Calculated properties

At the HSE06 level, a freestanding sheet of CdI2 shows a calculated band gap Eg of 3.52 eV.